Compound; Case; Method; Remark; Isotropic ¹⁰⁵Pd hyperfine coupling a [MHz]; b(¹⁰⁵Pd) [A∥ = a + 2b] [MHz]
α-aluminium oxide; Pd atom occupying an Al lattice site, charge -2, spin 1/2, about C1 symmetry, nucleus: Pd with 6 O at 2.07 to 2.43 Å, part of the defect and with the most spin; DD-PBE0 on HSE06 geometries; "transition-metal guests' couplings missed their lab check; the orbital term is left out, and may be large"; 117; -44.9